Compound	Space group	Case	Functional	Remark	Result
GaAs (gallium(III) arsenide)	F-43m	ordered alloy with phosphorus at a site fraction x = 1/8 on the arsenic sublattice, neutral Ga8As7P cell of symmetry F-43m, in tension along [111], other stresses relaxed	GGA-PBEsol	-	true stress at 1% elongation 1.34 GPa; true stress at 2.5% elongation 3.25 GPa; true stress at 5% elongation 6.21 GPa; true stress at 7.5% elongation 8.76 GPa; true stress at 10% elongation 10.9 GPa; true stress at 12.5% elongation 12.3 GPa
Me-amd adsorbed on Al-terminated θ-CuAl2(001) precovered with 8.2 N per nm²	-	1.46 nm² cell, Me-amd: N,N'-dimethylacetamidinate	rev-vdW-DF2	the surface itself rearranges; the search may have missed a lower arrangement of the layer; may include a further rebuilding of the surface	shortest N–Al bond length between adsorbate and surface 1.92 Å; longest C-N bond length in the adsorbate 1.47 Å; adsorbate C–C bond length 1.51 Å
gas-phase reaction SnCl(OiPr)3 → SnCl(OiPr)2 + OiPr	-	-	a collision-limit estimate on CCSD(T)//PBE0-D3(BJ)	not checked against measurements	upper limit of log10 k∞ (k∞ in s⁻¹) at 200 °C -15.7; upper limit of log10 k∞ (k∞ in s⁻¹) at 300 °C -9.3; upper limit of log10 k∞ (k∞ in s⁻¹) at 400 °C -4.7
dissociative electron attachment to gas-phase V(SH)2 producing V(SH)⁻ and SH	-	-	PBE0-D3(BJ)//ωB97X-D3(BJ)	not checked against measurements	thermochemical threshold at 0 K 2.54 eV
a single Mo adatom on Ta(110) under 1.5% of biaxial tension	-	-	RPBE	the same calculation in r2SCAN+rVV10 missed its lab check on metal adatoms	ΔE_ads from the free atom (negative = exothermic) -4.745 eV
polar orthorhombic (Pca21) ZrO2 with Sr on 3.12% of the cation sites and compensating vacancies on 1.56% of the O sites	-	(001) film at +2% biaxial strain, one quasi-random Zr31SrO63 cell, single domain, axis 1 the long one and 3 along the polarization as counted from fluorite	r2SCAN+rVV10	-	clamped-ion piezoelectric constant e33 0.57 C m⁻²; ionic contribution to the piezoelectric coefficient e33 -2.74 C m⁻²; C33 at fixed internal atomic coordinates 395 GPa
180° domain wall of (010) orientation in ZrO2 in its polar orthorhombic Pca2_1 structure	-	with the tetragonal pattern reversed and the polar layers in register, which is locally Pbca, at -3% biaxial strain across the polar axis	LDA on r2SCAN+rVV10 geometries	not checked against measurements	domain wall energy -75 mJ/m²; domain-wall migration barrier for a one-step move of the whole wall, oxygen crossing the cation plane 162.3 mJ/m²
Si vacancy near the interface of HfO2/SiO2 on Si0.75Ge0.25(001) strained to Si	-	1.7 Å into the Si0.75Ge0.25 from interface 1, the upper (001) face of Si0.75Ge0.25 against SiO2, at a site bonded to 1 Ge + 3 Si	r2SCAN meta-GGA	one site in one model; one charge is only metastable; a nearby site is lower; a lower state of another sort isn't counted; includes a wider rearrangement of the stack; not converged with the cell's size; the same calculation in HSE06 missed its lab check	ε(-1/-2) − E_VBM, Si0.75Ge0.25 0.66 eV
wurtzite GaN with Zn on 6.25% of the cation sites and Mo on 2.08% of the cation sites	-	stress-free, one quasi-random Ga44Zn3MoN48 cell	r2SCAN meta-GGA	not checked against measurements	longitudinal bulk acoustic wave velocity along the c axis, open circuit 7.84 km s⁻¹
amorphous HfO2 with 6.7 OH/nm²	-	reaction [C4H10O3P]H* + HfCl4 → [C4H10O3P]HfCl3* + HCl at a full inhibitor layer of butylphosphonic acid (bound by BuPO3H2 + OH* → PC4H10O3* + H2O; 3.3 per nm²), 1.19 nm² cell	r2SCAN+rVV10	not checked against measurements; one patch of a glass that a learned potential made; the separated products may be too high	ΔEr for non-interacting reactants going to non-interacting products -0.67 eV
RhNb	P2/m	-	GGA-PBEsol	not checked against measurements; the lattice has imaginary phonons at 295 K in one or more functionals	specific Sharvin conductance, (001) plane 0.780 ×10¹⁵ S/m²; specific Sharvin conductance, (100) plane 1.06 ×10¹⁵ S/m²; specific Sharvin conductance, (010) plane 1.04 ×10¹⁵ S/m²; specific Sharvin conductance, (110) plane 1.11 ×10¹⁵ S/m²; specific Sharvin conductance, (101) plane 0.919 ×10¹⁵ S/m²; specific Sharvin conductance, (011) plane 1.03 ×10¹⁵ S/m²
electron-induced dipolar dissociation of gaseous Si(O)H into O⁻ and SiH⁺	-	-	PBE0-D3(BJ)//ωB97X-D3(BJ)	not checked against measurements	thermochemical threshold at 0 K 12.61 eV
In-Ga-Zn oxide (amorphous, 2:3:1 metal atomic ratio)	-	O atom (bonded to 3 Ga; 3.17 Å from the defect) at an O vacancy (charge 0; the missing O was bonded to 1 In, 1 Ga and 1 Zn; nearest metals Ga at 1.4 Å, Zn at 2.0 Å, In at 2.0 Å, In at 3.3 Å and Zn at 3.4 Å)	r2SCAN meta-GGA	not checked against measurements; a learned potential made the glass; with the core hole its sign may differ	initial-state O 1s core-level binding energy shift relative to the O average in the defect-free film 0.14 eV; O 1s binding energy shift without final-state effects, relative to the same atom in the absence of the defect 0.19 eV
In-Ga-Zn oxide (amorphous, 2:1:1 metal atomic ratio)	-	O atom (bonded to 3 In and 1 Ga; 3.26 Å from the defect) at interstitial H (charge -1; as a hydroxyl; nearest metals Zn at 2.3 Å, In at 2.6 Å, In at 2.7 Å, In at 3.0 Å and In at 3.0 Å)	r2SCAN meta-GGA	such values missed their lab check; a learned potential made the glass; it may ionize in a larger cell; metals trap two of the electrons, and in HSE06 such forms are almost never as stable as charge +1	oxygen-17 quadrupolar coupling C_Q -3.32 MHz; asymmetry parameter η of the electric field gradient tensor 0.48
InGaZnO4 in the amorphous phase	-	O atom (bonded to 2 Ga and 1 Zn; 3.37 Å from the defect) at an O vacancy holding one H (charge -1; as H on metal; the missing O was bonded to 1 In and 3 Zn; nearest metals Zn at 1.7 Å, Zn at 1.9 Å, Zn at 2.6 Å, In at 3.1 Å and Ga at 3.3 Å)	r2SCAN meta-GGA	not checked against measurements; a learned potential made the glass; metals trap two of the electrons, and in HSE06 such forms are almost never as stable as charge +1; without the cell's charged background, about 0.2 eV higher per unit of positive charge; with the core hole its sign may differ	initial-state O 1s core-level binding energy shift relative to the O average in the defect-free film 0.13 eV; O 1s binding energy shift without final-state effects, relative to the same atom in the absence of the defect 0.05 eV
reaction Rh(acac)(CO)2(g) + AlI3(g) + 1/2 H2(g) → RhAl(s) + CH3CCC(CH3)O(g) + 2 CO(g) + 3/2 I2(g) + H2O(g)	-	acac: acetylacetonate	ωB97M(2) with measured sublimation enthalpies and rev-vdW-DF2's formation energy of the solid	the same calculation in ωB97M-V missed its lab check	reaction enthalpy at 298 K 3.48 eV
amorphous Al2O3 with 7.2 OH/nm²	-	1-hexyne adsorbed, 1.11 nm² cell	HSE06-D3(BJ)//r2SCAN+rVV10	not checked against measurements; includes a surface proton's move; one patch of a glass that a learned potential made; the slab has a lower form	energy of molecular adsorption, with negative values meaning bound -0.97 eV
amorphous InGaO_x (In/Ga = 1/5)	-	O atom (bonded to 1 In and 2 Ga; 2.70 Å from the defect) at an O vacancy (charge +2; the missing O was bonded to 4 Ga; nearest metals Ga at 2.2 Å, Ga at 2.2 Å, Ga at 2.5 Å, Ga at 2.7 Å and Ga at 3.5 Å)	LAK on r2SCAN geometries	such values missed their lab check; a learned potential made the glass	oxygen-17 quadrupolar coupling C_Q 4.38 MHz
dehydrated amorphous SiO2 with strained, exposed Si sites and 1.4 free OH/nm²	-	O atom (in C2H3O2; bonded to C) of reacted acetic acid (split into C2H3O2 (on Si) and H (on O)), coverage 0.69 per nm²	HSE06 ΔSCF on r2SCAN+rVV10 geometries	its lab check passed, but had no case like this; one small patch, and a learned potential made the glass; the surface is metastable, as it has a lower form; other products may be lower	O 1s XPS peak position on a binding-energy scale zeroed at the adsorbate-free surface's vacuum level and calibrated with one measured line 538.15 eV; O 1s binding energy shift relative to the substrate peak -0.01 eV
gaseous SF2	-	name: sulfur difluoride	ωB97M-V//ωB97X-D3(BJ)	-	S 3p character of the orbital vacated on vertical ionization 78 %; F 2p character of the orbital vacated on vertical ionization 21 %; r_rms (ionized orbital, vertical ionization) 1.3 Å
H/Ge(100)-(2×1) with H-Ge-Ge-H dimers	-	etch step (*Ge)2(*GeH)GeF + HCl(g) → (*Ge)2GeClF + *GeH2 (HCl breaking the Ge-Ge dimer bond), 1.28 nm² cell	r2SCAN+rVV10	not checked against measurements	E_ads of the reactant (negative if bound) -0.36 eV; energy of the product state with respect to the non-interacting reactants -0.81 eV
180° domain wall of (010) orientation in Hf0.375Zr0.625O2 in its polar orthorhombic Pca2_1 structure	-	with the tetragonal pattern reversed and the polar layers in register, which is locally Pbca, one random arrangement of 168 sites	r2SCAN+rVV10	-	⟨d(Zr)⟩ in the domain interior 2.159 Å; ⟨d(Hf)⟩ in the domain interior 2.145 Å; average length of the bonds formed by Zr at the domain boundary 2.157 Å; average length of the bonds formed by Hf at the domain boundary 2.144 Å
diffusion of the Ni vacancy along the coincidence interface of NiAl(110) with Ru(0001)	-	matched at 8:15 surface cells, rotated by 30°, Ru strained by -0.2% and -2.2%	r2SCAN meta-GGA	this method missed its lab check; an idealized interface	migration barrier along [001] 2.09 eV
dissociative attachment process e + SiH2ClBr → Br⁻ + SiH2Cl in the gas phase	-	-	r2SCAN-D4//ωB97X-D3(BJ)	not checked against measurements	thermochemical threshold at 0 K 0.58 eV
O vacancy with 2 N in place of 2 O beside it near the interface of amorphous HfO2 on amorphous InGaZn4O7	-	0.6 Å into the amorphous InGaZn4O7 from interface 1	HSE06 hybrid DFT	one site in one model; the defect moves or rebonds away from this site	net spin moment of the cell at charge +2 0.00 μ_B
Al3Ni	Pnma	randomly placed Al atoms on Ni sites, 6.2 per 100 lattice sites, or 25% of the Ni sites	GGA-PBEsol	many defects may have changed form on relaxing; a cell changed shape, which a film might not allow	ρ 3.60 g/cm3; (V − V_perfect)/V_perfect at equal number of lattice sites (uncertainty ≥ 0.5 pp) 5.6 %
gaseous TiCl(NH3)	-	name: amminechlorotitanium	r2SCAN-D4//ωB97X-D3(BJ)	a ground state's spin is unsure	electronic energy of the S = 1/2 state relative to the S = 3/2 state 0.36 eV
the reaction MoF6* → MoF5* + F* on Mo(321) precovered with 10.8 H per nm²	-	1.11 nm² cell	harmonic transition-state theory on RPBE//rev-vdW-DF2	may be too fast, as any rise to the separated fragments isn't counted; further bonds break past the saddle	log10 of the reactive sticking coefficient at 300 °C, neglecting site blocking by the layer 0.0
freestanding 1T-SnS2 monolayer with one Pt adatom	-	-	HSE06 hybrid DFT	such values missed their lab check	(+/0) level relative to the valence band maximum 1.10 eV; (+/0) level's depth below the conduction band minimum 1.42 eV; absolute (+1/0) transition level (vacuum level = 0) -6.34 eV
the gas-phase reaction Ga(iPr-amd)3 + H2O → Ga(OH)(iPr-amd)2 + HiPr-amd	-	iPr-amd: N,N'-diisopropylacetamidinato	transition-state theory on ωB97M(2)//PBE0-D3(BJ)	not checked against measurements; the barrier from the reactants' complex may be much higher	log10 of the pseudo-first-order rate constant in s⁻¹ at 100 Pa of co-reactant and 200 °C -2.3; log10 of the pseudo-first-order rate constant in s⁻¹ at 100 Pa of co-reactant and 300 °C -1.6; log10 of the pseudo-first-order rate constant in s⁻¹ at 100 Pa of co-reactant and 400 °C -1.1
reaction 3/2 RhSi(s) + SiH2I2(g) → 1/2 Rh3Si4(s) + 1/2 SiI4(g) + H2(g)	-	-	r2SCAN+rVV10//rev-vdW-DF2	not checked against measurements	ZPE-uncorrected reaction energy (electronic energies only) -0.10 eV; reaction free energy at 200 °C with each gas at 1 bar -0.28 eV; reaction free energy at 300 °C with each gas at 1 bar -0.31 eV; reaction free energy at 400 °C with each gas at 1 bar -0.34 eV
CH2NH on Si-terminated C54-TiSi2(111)	-	-	r2SCAN+rVV10//rev-vdW-DF2	the same calculation in rev-vdW-DF2 missed its lab check	energy of adsorption (negative = exothermic) -1.94 eV; formation energy relative to CH4(g), NH3(g) and H2(g) 0.74 eV